Calculated properties

Compound & Space group & Method & Density of states within about 0.2 eV of the Fermi energy [states/eV per atom] \\
\hline
MoTaSe$_4$ & P$\bar{6}$m2, No. 187 & LDA & 0.451 \\